Simulation summary

According to B3LYP-D4/C-PCM, the first intermediate species in the splitting of the Ge–O linkage of Ge(OH)2F–OGe(OH)3 (a molecular cluster model of GeO2) by HF attack in water (3 further explicit waters, etchant at 1 mol/L, associative path; at this point: adduct) has a germanium–oxygen separation along the bond to the leaving group of 1.794 Å. At the B3LYP-D4/C-PCM level, the first intermediate in the aqueous cleavage of the Ge-O bond of Ge(OH)3-OSiH3 (a cluster model of SiGe's oxide) by HF with H3O⁺ (3 further explicit waters, etchant at 1 mol/L, its parts already together, associative path; at this point: adduct) shows a germanium–oxygen separation along the bond to the leaving group of 1.861 Å, a length of the new Ge-F bond of 1.876 Å and a bond angle between the newly attached and departing groups of 179 degrees. According to B3LYP-D4/C-PCM, the third transition state in the aqueous cleavage of the Ge-O bond of Ge(OH)3-OGe(OH)3 (a cluster model of GeO2) by HBr (3 further explicit waters, etchant at 1 mol/L, its parts already together, associative path; at this point: Ge-O breaks) has a germanium–oxygen separation along the bond to the leaving group of 2.362 Å and an imaginary-mode frequency νi (magnitude) of 77 cm-1. At the ωB97X-D3(BJ) level, gaseous Ge(O)H2⁻ (doublet, anion of: dihydridooxogermanium) shows a germanium–oxygen distance of 1.702 Å, a centre-to-ligand Ge–H distance of 1.599 Å, a bond angle ∠(H–Ge–H) of 102 degrees and a θ(H–Ge–O) of 114 degrees. According to B3LYP-D4/C-PCM, the first intermediate of Ge–O bond scission in Ge(OH)2F-OGe(OH)3 (GeO2 cluster model) by aqueous HF2⁻ (3 further explicit waters, etchant at 1 mol/L, associative path; at this point: adduct) has a germanium–oxygen separation along the bond to the leaving group of 1.808 Å. According to B3LYP-D4/C-PCM, TS2 (aqueous Ge–O cleavage by HF2⁻, GeCl2(OH)-OGeH3 cluster model of GeO2) (3 further explicit waters, etchant at 1 mol/L, associative path; at this point: Ge-F forms and 3 H transfers) has a germanium–oxygen separation along the bond to the leaving group of 1.822 Å, an imaginary-mode frequency νi (magnitude) of 156 cm-1, a bond-forming Ge–F distance of 2.391 Å and a ∠(forming bond, bond to LG) of 81 degrees. At the B3LYP-D4/C-PCM level, the second transition state in the aqueous cleavage of the Ge-O bond of GeH(GeH3)2-OH (a cluster model of germanium) by F⁻ (3 further explicit waters, etchant at 1 mol/L, associative path; at this point: H transfer) shows a germanium–oxygen separation along the bond to the leaving group of 2.259 Å and an imaginary-mode frequency νi (magnitude) of 381 cm-1. At the B3LYP-D4/C-PCM level, the first intermediate in the aqueous cleavage of the Ge-O bond of GeCl2(OH)-OGeH3 (a cluster model of GeO2) by acid hydrolysis with H3O⁺ (3 further explicit waters, etchant at 1 mol/L, associative path; at this point: adduct) shows a germanium–oxygen separation along the bond to the leaving group of 1.776 Å.